Calculated properties

With rev-vdW-DF2//r²SCAN+rVV10, we obtain for the reaction [C4H9S]* + MoOCl4 → Cl* + [C4H9S]MoOCl3 at a full inhibitor layer of butanethiol (bound by BuSH → C4H9S* + ½ H2; 5.6 per nm²) on bare TiN(100) surface (supercell area of 1.78 nm²) (remark: not checked against measurements; other bonds change too; the reference layer relaxed to a lower form) a reaction energy (from the separated reactants to the separated products) of 1.22 eV.

With r²SCAN+rVV10, we obtain for the reaction AlMe2(OiPr) → AlC4H10O* + CH3* (AlMe2(OiPr) = isopropoxodimethylaluminium) at a full inhibitor layer of acetylacetone (enol) (bound by Hacac → C5H7O2* + ½ H2; 2.7 per nm²), less one molecule per cell, on bare W(110) surface (supercell area of 1.48 nm²) (remark: not checked against measurements) a reaction energy (from the separated reactants to the adsorbed products) of -2.92 eV.